Calculated properties

Formula, System, Theory, Remark, C_Q (e²qQ/h) of ⁶⁷Zn [MHz], Electric-field-gradient (EFG) asymmetry η
amorphous InGaZnO4 generated with a cooling rate of 3 K/ps, "Zn atom (bonded to 5 O; to 4 O without the defect; 3.97 Å from the defect) at an O vacancy holding one H (charge +1; as H on metal; the missing O was bonded to 1 In, 1 Ga and 2 Zn; nearest metals Zn at 1.7 Å, Zn at 1.8 Å, Ga at 2.1 Å, In at 3.0 Å and Zn at 3.2 Å)", DFT (r2SCAN), such values missed their lab check; a learned potential made the glass; includes a lasting rearrangement of the glass, -23.5, 0.46